r²SCAN predicts that the (010) surface of ScAlN2 (Cm) (15.2 Å film) has an electron affinity χ of 1.6 eV.